With the study of adsorption in the RPA (on RPBE's orbitals and structures), we obtain for orthorhombic Y4Ni3Ge(001) surface (space group Pmm2) a RPA energy of CO bound to a single surface atom minus that at its lowest-energy other site of 0.29 eV.